[WC] NaAgBi2O6 (space group R3) (remark: doubtful: it includes the strain energy of another functional's geometry): enthalpy of mixing ΔH_mix from the R-3 end members AgBiO3 and NaBiO3 = -0.484 meV atom⁻¹